DFT results

[BEEF-vdW] MgPt5Pd2 (I4/mmm), (100) surface, 5.8 Å film (remark: doubtful: it includes the strain energy of another functional's geometry): E_surf = 1.8 J m⁻²
[r2SCAN meta-GGA] orthorhombic K2Ni3Se4(010) (Fddd, No. 70), film 5.2 angstroms in thickness: E_surf = 0.8 J m⁻²
[mBEEF] CdHg2Se3 (Cc), (010) surface, 19.5 Å film (remark: doubtful: it includes the strain energy of another functional's geometry): E_surf = 0.2 J m⁻²
[r²SCAN+SOC] trigonal AsHgSb(11-20) (P3m1, No. 156), film 9.9 angstroms in thickness (remark: doubtful: it includes the strain energy of another functional's geometry): E_surf = 0.2 J m⁻²
[HISS+SOC] Zr2PtGe (P21/m), (010) surface, 5.9 Å film (remark: doubtful: it includes the strain energy of another functional's geometry): E_surf = 2.0 J m⁻²
[PET-OMat-S (machine-learned potential)] orthorhombic CoCu2Pt3(110) (Pmm2, No. 25), film 4.3 angstroms in thickness: E_surf = 1.5 J m⁻²
[PBEsol+D3(BJ)] hexagonal BaGeZn(11-20) (P63/mmc, No. 194), film 8.8 angstroms in thickness (remark: doubtful: it includes the strain energy of another functional's geometry): E_surf = 1.0 J m⁻²
[HSE06 hybrid DFT] orthorhombic CoV5(010) (Cmmm, No. 65), film 18.3 angstroms in thickness (remark: doubtful: it includes the strain energy of another functional's geometry): E_surf = 3.3 J m⁻²
[r2SCAN meta-GGA] TlSe-type InKS2(101) (I4/mcm, No. 140), film 12.6 angstroms in thickness: E_surf = 0.5 J m⁻²
[r2SCAN meta-GGA] rhombohedral Ni3Si4(11-20) (R-3m, No. 166), film 9.0 angstroms in thickness: E_surf = 1.8 J m⁻²
[r2SCAN meta-GGA] orthorhombic Ge3Rh5(100) (Pbam, No. 55), film 8.1 angstroms in thickness: E_surf = 1.6 J m⁻²
[SevenNet-l3i5 (machine-learned potential)] tetragonal BrCl5Cs2Os(100) (I4mm, No. 107), film 3.6 angstroms in thickness: E_surf = 0.1 J m⁻²
[GGA-PBEsol] monoclinic Se5Y6Zn(010) (C2/m, No. 12), film 6.1 angstroms in thickness: E_surf = 1.0 J m⁻²
[DFT-LDA] orthorhombic Al2As3Ga(110) (Cmc21, No. 36), film 12.0 angstroms in thickness (remark: doubtful: it includes the strain energy of another functional's geometry): E_surf = 0.8 J m⁻²
[GGA-PBEsol] tetragonal AcBLi2S4(100) (I-42m, No. 121), film 12.6 angstroms in thickness: E_surf = 0.7 J m⁻²
[HISS] tetragonal Ga2Rh2Y(100) (P4/nmm, No. 129), film 6.3 angstroms in thickness (remark: doubtful: it includes the strain energy of another functional's geometry): E_surf = 1.6 J m⁻²
[optB86b-vdW] tetragonal Al4Ni2PtRu(110) (P4mm, No. 99), film 10.6 angstroms in thickness (remark: doubtful: it includes the strain energy of another functional's geometry): E_surf = 1.8 J m⁻²
[r2SCAN meta-GGA] hexagonal CCrGaNb(11-20) (P63mc, No. 186), film 4.5 angstroms in thickness: E_surf = 2.4 J m⁻²
[PET-OMAD-S (machine-learned potential)] monoclinic Nb2Te3(100) (C2/m, No. 12), film 18.6 angstroms in thickness: E_surf = 0.2 J m⁻²
[HISS] hexagonal Al3In2PdY3(10-10) (P-62m, No. 189), film 18.5 angstroms in thickness (remark: doubtful: it includes the strain energy of another functional's geometry): E_surf = 1.3 J m⁻²
[PBEsol+SOC] MnFe2Ga (Fm-3m), (110) surface, 4.0 Å film (remark: not the ground state): E_surf = 2.5 J m⁻²
[HSE06 hybrid DFT] monoclinic IrSi2Ti2(010) (C2/m, No. 12), film 3.9 angstroms in thickness (remark: doubtful: it includes the strain energy of another functional's geometry): E_surf = 2.4 J m⁻²
[GGA-PBEsol] tetragonal AlMoTi2(110) (P4/mmm, No. 123), film 13.7 angstroms in thickness: E_surf = 2.3 J m⁻²
[r²SCAN+SOC] SrCuGaSi2 (I-4m2), (100) surface, 6.4 Å film (remark: doubtful: it includes the strain energy of another functional's geometry): E_surf = 0.8 J m⁻²
[HSE06 hybrid DFT] orthorhombic ordered In0.8Ga0.2Te(100) (Immm, No. 71), film 8.6 angstroms in thickness (remark: doubtful: it includes the strain energy of another functional's geometry): E_surf = 0.3 J m⁻²
[GGA-PBEsol] NaLi2AsO4 (Pmn21), (010) surface, 10.4 Å film: E_surf = 0.4 J m⁻²
[r2SCAN meta-GGA] tetragonal Ag3Al3Cu(110) (I4mm, No. 107), film 4.2 angstroms in thickness: E_surf = 1.0 J m⁻²
[GGA-PBEsol] Zr2MoSi6 (C222), (001) surface, 13.4 Å film: E_surf = 1.8 J m⁻²
[GGA-PBEsol] Au7Cu2 (P-62m), (10-10) surface, 6.7 Å film: E_surf = 1.3 J m⁻²
[r2SCAN meta-GGA] cubic CmO2(110) (Fm-3m, No. 225), film 9.5 angstroms in thickness (remark: doubtful: it includes the strain energy of another functional's geometry): E_surf = 1.2 J m⁻²
[BLYP] IrCoGe4 (P4/mmm), (101) surface, 6.6 Å film (remark: doubtful: it includes the strain energy of another functional's geometry): E_surf = 0.3 J m⁻²
[PET-OMAD-S+D3(BJ) (machine-learned potential)] InGa2B2P5 (R3m), (11-20) surface, 7.3 Å film: E_surf = 0.9 J m⁻²